Simulation summary

Q: What does N12 give for MnTiVO4 [Cm] (remark: not the ground state)?
A: The magnetization M is 0.9 μB/atom.

Task: estimate the PBEsol+SOC result for URh2Si2 [Fmmm] (+1.5% biaxial strain in the (110) plane).
Answer: magnetization M 0.0 μB/atom

Task: estimate the PET-OMat-S (machine-learned potential) result for A15 Nb₃Si [Pm-3n, cubic] (+2.4% uniaxial strain along [001]).
Answer: energy relative to the unstrained structure 3.452 meV atom⁻¹ and applied uniaxial stress (σ > 0 for tension) 3.096 GPa

Q: What does GGA-PBEsol give for Y₂Al₃Si₂ [C2/m, monoclinic]?
A: The formation energy from the elements is -0.6 eV atom⁻¹.

Task: estimate the HSE06 hybrid DFT result for Cu2MgSnS3Se [Cc] (remark: doubtful).
Answer: theoretical band-gap energy 0.3 eV

Q: What does SevenNet-0 (machine-learned potential) give for LuBiK₂F₈ [P4/mmm, tetragonal]?
A: The V/N is 16 Å^3/atom.

Task: estimate the RPA@r²SCAN result for MgGa₂GeN₄ [Pmm2, orthorhombic].
Answer: formation energy from the elements -0.6 eV atom⁻¹

Task: estimate the DSH result for NaGaPH [P6₃mc, hexagonal].
Answer: onset energy of strong light absorption (abs. coeff. 10/μm) 3.982 eV, reflectance R at λ = 589 nm 18.78 %, refractive index at 589 nm 2.530, k (589 nm) 0.000, refractive index at 193 nm 2.078 and k (193 nm) 1.997